Computed values

crystal & symmetry & case & theory & remark & binding energy of the complex (positive if association is favoured) [eV] \\
\hline
Cu & Fm-3m & substitutional Si-S pair (both on Cu sites), 108-site supercell, 3.09 Å apart, on lattice sites 2.53 Å apart, sharing no host neighbours & r2SCAN & this method missed its lab check on indium's pairs in Cu and Ag & -0.111 \\